First-principles data

Formula	Space group	Method	G$_H$ [GPa]	E$_{Hill}$ [GPa]	Maximum zone-centre phonon frequency ω$_{max}$ of the modelled cell [cm⁻¹]	Energy relative to the composition-weighted average of InGa$_3$P$_2$As$_2$ and AlGa$_3$P$_2$As$_2$ in their Cm forms [meV/atom]
AlInGa6P4As4	P1	PET-MAD-S 1.6+D3(BJ) (machine-learned potential)	42.24	105.9	404.8	1.559